Calculated properties

Compound & Space group & Theory & Remark & Result \\
\hline
tetragonal Ba4Zr2SnPbO12 & I4/mmm, no. 139 & revPBE & doubtful & hole mass (harmonic mean over directions) 2.028 m_e \\
trigonal Al5GaN6 & P31m, no. 157 & GGA-PBE & - & hole mass (harmonic mean over directions) 0.638 m_e; shear modulus (Hill average) 118.4 GPa; Young's modulus (Hill average) 294.2 GPa; highest zone-centre vibration of the computed cell 709.1 cm⁻¹; energy of mixing from GaN and AlN in the P63mc structure 2.420 meV/atom; Poisson's ratio (Hill average) 0.243 \\